DFT results

According to HSE06 on r2SCAN geometries, a Ga atom (bonded to 4 O at 1.83 to 1.88 Å) in amorphous In-Ga-Zn oxide (In:Ga:Zn = 2:2:1) (defect-free, quenched sample 5) (remark: such values missed their lab check; a learned potential made the glass) has a ⁷¹Ga quadrupolar coupling constant C_Q of 19.9 MHz.
According to LAK on r2SCAN geometries, a Ga atom (bonded to 4 O; 3.67 Å from the defect) at interstitial H (charge -1; as H on metal; nearest metals Ga at 1.6 Å, Zn at 2.4 Å, Ga at 3.0 Å, Ga at 3.2 Å and Zn at 3.3 Å) in a-Ga-Zn-O (cation ratio Ga:Zn = 1:1) (remark: such values missed their lab check; a learned potential made the glass; usually not the lowest form at this charge) has a ⁷¹Ga quadrupolar coupling constant C_Q of 24.6 MHz.